- RbLiScBr5 in C2/c: r2SCAN+rVV10 ΔEf -1.89 eV atom⁻¹
- orthorhombic Ba₇Ge₆ (barium germanide) in Pnma, #62: r2SCAN meta-GGA atomic volume 35.2 Å^3/atom
- trigonal Sr₃Mn₂ScO₉ (strontium manganese scandium oxide) in P3̄m1, #164: r2SCAN+U unsigned quadrupole coupling constant (QCC) of Sc 2.07 MHz, highest nuclear quadrupole resonance frequency of scandium 0.443 MHz
- cubic Ca₃Co₄As₄ (calcium cobalt arsenide) in I4̄3m, #217: r2SCAN meta-GGA atomic volume 17.4 Å^3/atom
- Ru2Zn2Ge in P4/mbm: r2SCAN meta-GGA PDOS(EF) of ruthenium 4d orbitals per eV per atom of Ru 1.18, PDOS(EF) of zinc 3d orbitals per eV per atom of Zn 0.017, PDOS(EF) of germanium 4s orbitals per eV per atom of Ge 0.012, PDOS(EF) of germanium 4p orbitals per eV per atom of Ge 0.091
- orthorhombic LiPb₂SbSe₄ in Imma, #74: r2SCAN+rVV10 ΔEf -0.66 eV atom⁻¹
- triclinic C₁₄H₁₄Cl₂CuN₂O₂ in P1̄, #2: r2SCAN+rVV10 shifted to the HSE06 gap refractive index in the long-wavelength limit 1.75, ε_inf 3.05, RI at 589 nm 1.78, long-wavelength refractive-index anisotropy 0.260, double refraction for 589 nm light 0.277, reciprocal dispersive power 28
- orthorhombic CsAuPo in Pmma, #51: r2SCAN shifted to the HSE06 gap with spin–orbit coupling theoretical optical absorption onset relative to Eg 0.07 eV, direct absorption edge (α = 10 μm⁻¹) 1.96 eV, α_direct at λ = 589 nm 16 per μm, ideal solar conversion efficiency of a 0.5 micron thick PV cell without phonon-assisted absorption 30.6 %
- orthorhombic KPt₂F₁₁ (potassium platinum fluoride) in Ibam, #72: r2SCAN meta-GGA net magnetic moment μ 0.14 μB/atom
- tetragonal UPTe in I4/mmm, #139: r2SCAN meta-GGA minimum U–P interatomic distance 2.81 Å, minimum U–Te interatomic distance 3.18 Å
- orthorhombic PrNiGe₃ (praseodymium nickel germanide) in Cmmm, #65: r2SCAN meta-GGA plasma frequency 3.89 eV, root-mean-square Fermi velocity 6.52 ×10⁵ m/s, product of electrical resistivity ρ and carrier mean free path λ 22.5 ×10⁻¹⁶ Ω m², smallest intraband plasma frequency 2.43 eV, largest principal value of ωp 4.54 eV, resistivity × MFP along the best axis 16.7 ×10⁻¹⁶ Ω m²
- K2NaTcO4 in I-4: r2SCAN meta-GGA minimum Tc–O interatomic distance 1.81 Å, minimum Na–O interatomic distance 2.29 Å, minimum K–O interatomic distance 2.68 Å
- orthorhombic FeNbTe₄ (iron niobium telluride) in Pmn2₁, #31: r2SCAN+rVV10 tellurium 5p occupation number per atom 4.2, centroid of the occupied Te 5p PDOS (EF = 0) -3.19 eV
- hexagonal chromium dinitride in P6₃/mmc, #194: r2SCAN meta-GGA stiffness coefficient c11 550 GPa, stiffness coefficient c12 174 GPa, stiffness coefficient c13 150 GPa, stiffness coefficient c33 1225 GPa, stiffness coefficient c44 254 GPa
- C11H12N2OS in P-1: r2SCAN+rVV10 hole effective mass at 7° from the a axis 4.6 m0, effective hole mass at 7 degrees from the direction perpendicular to the a–c plane 16 m0
- Ba2Mg4GeSi3 in P-4m2: r2SCAN meta-GGA PDOS(EF) of barium 5d orbitals per eV per atom of Ba 0.14, PDOS(EF) of germanium 4s orbitals per eV per atom of Ge 0.048, PDOS(EF) of germanium 4p orbitals per eV per atom of Ge 0.46, PDOS(EF) of silicon 3p orbitals per eV per atom of Si 0.46
- monoclinic Y₂IrSi (yttrium iridium silicide) in P2₁/m, #11: r2SCAN meta-GGA ħω_p (intraband, unscreened) 3.07 eV, minimum Drude plasma frequency over polarization directions 2.44 eV, lowest plasmon frequency 15.14 eV, localized surface plasmon resonance quality factor −ε1/ε2 at 633 nm 0.26, solar absorptance αs (opaque) 44 %, visible transmittance T_vis at a film thickness of 10 nm 39 %
- monoclinic intermetallic Sr₈TlIn₂ in C2/m, #12: r2SCAN meta-GGA ΔEf -0.37 eV atom⁻¹
- tetragonal Mg₆ZnCrO₈ (magnesium zinc chromium oxide) in P4/mmm, #123: r2SCAN+U unsigned quadrupole coupling constant (QCC) of Cr 9.74 MHz, highest nuclear quadrupole resonance frequency of chromium 4.87 MHz
- orthorhombic intermetallic Ca₃Au₂Ga₉ in Immm, #71: r2SCAN meta-GGA atomic volume 19.1 Å^3/atom
- rhombohedral Ca₂UMoO₆ (calcium uranium molybdenum oxide) in R3, #146: r2SCAN+U ΔEf -3.11 eV atom⁻¹
- Mg4RhAu2 in R-3m: r2SCAN meta-GGA width of the hyperbolic frequency range 0.00 eV, average interband ε₂ between 800 and 2500 nm 32
- monoclinic La₄BiSb₂As in P2/m, #10: r2SCAN+rVV10 minimum La–As interatomic distance 3.17 Å, minimum La–Sb interatomic distance 3.22 Å, minimum La–Bi interatomic distance 3.25 Å
- monoclinic CaBi₂TcO₆ (calcium bismuth technetium oxide) in P2₁/c, #14: r2SCAN meta-GGA CBM effective mass 3.00 m0
- Y5Ga2Te in I4/mcm: r2SCAN meta-GGA ΔEf -0.78 eV atom⁻¹
- rhombohedral NaGdPo₂ in R3̄m, #166: r2SCAN+rVV10 largest sphere-integrated spin magnetisation 7.05 μ_B
- hexagonal intermetallic Mg₂AuAl₃ in P6₃/mmc, #194: r2SCAN meta-GGA ρ × λ (worst axis) 28.0 ×10⁻¹⁶ Ω m²
- triclinic Tl₂MoI₄Cl₂ in P1̄, #2: r2SCAN+U+rVV10 net magnetic moment μ 0.00 μB/atom
- monoclinic KCu₃Cl₆ (potassium copper chloride) in C2/m, #12: r2SCAN meta-GGA minimum Cu–Cl interatomic distance 2.29 Å, minimum K–Cl interatomic distance 3.17 Å
- Rh2CoSn in I4/mmm: r2SCAN meta-GGA electric field gradient (EFG) Vzz at tin nuclei -1.62 ×10²¹ V/m², tin electric field gradient (EFG) asymmetry parameter 0.00
- monoclinic Ba₂Cu₂UTe₅ (barium copper uranium telluride) in C2/m, #12: r2SCAN+rVV10 n-type DOS effective mass 3.9 m0, electron effective density of states (Nc) at 300 K 2e+20 per cm³, ΔE to next CB (same spin) 0.35 eV, hole mass 0.79 m0, hole DOS effective mass 0.94 m0, VB effective density of states at 300 K 2.3e+19 per cm³
- Ir3Ge7-type molybdenum antimonide: r2SCAN meta-GGA electric field gradient (EFG) Vzz at molybdenum nuclei -6.73 ×10²¹ V/m², molybdenum electric field gradient (EFG) asymmetry parameter 0.00, unsigned quadrupole coupling constant (QCC) of Mo 3.58 MHz, highest nuclear quadrupole resonance frequency of molybdenum 1.07 MHz